rutile TiO₂ (+1.2% (001) biaxial strain) was studied in HSE03, where its calculated direct gap E_g,dir equals 3.045 eV. In the lab, unstrained TiO2 (rutile, P42/mnm) shows a smallest direct gap of 3.2 eV.

Within r2SCAN, hexagonal MoIr₉ in P6̄m2, no. 187 is found to have a DOS near E_F (about ±0.2 eV) of 1.039 states/eV per atom.